Computed values

Formula & Symmetry & Case & Functional & Remark & Calculated HOMO-LUMO energy gap ΔEHL [eV] \\
\hline
Mo2S2SeTe & P3m1 & neutral molybdenum self-interstitial, 24 atoms per supercell & LAK & doubtful: the cells may differ in a second way, such as a distortion that only some of them made, so their differences needn't come from the stated change & 0.000 \\